Computed values

hybrid DFT (HSE06) predicts that tetragonal Ta<sub>4</sub>IrCo(101) [P4/mcc, no. 124] (5.9 Å film) (remark: doubtful: it includes the strain energy of another functional's geometry) has a surface energy of 2.9 J/m². hybrid DFT (HSE06) predicts that hexagonal MgPd<sub>3</sub>Au<sub>3</sub>(0001) [P6<sub>3</sub>/m, no. 176] (9.3 Å film) (remark: doubtful: it includes the strain energy of another functional's geometry) has a surface energy of 1.0 J/m². r²SCAN+SOC gives the (10-10) surface of Ta2RuAl3 [P63/mmc] (8.8 Å film) (remark: doubtful: it includes the strain energy of another functional's geometry) a surface energy of 2.0 J/m². hybrid DFT (HSE06) gives monoclinic BaCuSn(010) [C2/m, no. 12] (8.7 Å film) (remark: doubtful: it includes the strain energy of another functional's geometry) a surface energy of 0.8 J/m². DFT-LDA predicts that the (110) surface of Mg2ScZn [P4mm] (13.3 Å film) (remark: doubtful: it includes the strain energy of another functional's geometry) has a surface energy of 1.1 J/m². DFT (PBEsol) gives orthorhombic BaIn<sub>2</sub>Ga(010) [Amm2, no. 38] (7.6 Å film) a surface energy of 0.6 J/m². hybrid DFT (HSE06) predicts that monoclinic InGaTe<sub>3</sub>(100) [C2, no. 5] (12.8 Å film) has a surface energy of 0.3 J/m². DFT (r2SCAN) gives orthorhombic Mo<sub>3</sub>CoNi<sub>2</sub>Si<sub>3</sub>(010) [Imm2, no. 44] (8.1 Å film) a surface energy of 1.9 J/m².